First-principles data

Task: estimate the r²SCAN+U+rVV10 result for NiReSbO7 (P-3).
Answer: largest local moment 1.72 Bohr magnetons, Js 0.00 T and min(E_non-FM) − EFM -2 meV per magnetic atom

Task: estimate the PET-MAD, on structures that it relaxed and DFT didn't result for a (102)-oriented surface of LaCuGeO (P4/nmm) (remark: on (102), nearest to O).
Answer: activation energy for dissociative chemisorption of NH3(g) (ML potential energies and geometries) 0.16 eV, energy barrier for NH3(ads) dissociation from a machine learning force field (MLFF), with structures optimised by the same model 0.93 eV and NH3 dissociation TS energy from a machine-learning potential on structures it optimized 0.16 eV

Q: What does r²SCAN give for Mo2PS2 (P6_3/mmc)?
A: The modulus of rigidity is 34 GPa and the modulus of elasticity is 85 GPa.

Q: What does r²SCAN, against HSE06's band edges give for a Te atom occupying an I lattice site in LiCuI2 (I-42d)?
A: The dopant acceptor ionisation energy from the valence-band edge is 1.38 eV and the depth ΔE of the deepest defect level from the closer of Ec and Ev is 1.38 eV.